First-principles data

diamond-cubic germanium, substitutional Ga dopant neighboring a substitutional P dopant (GaGe–PGe), at the measured lattice, charge 0, C3v symmetry; PBEsol; P–Ge separation averaged over 3 neighbours of the defect's phosphorus atom (64-site supercell, single-k-point sampling): 2.405 angstrom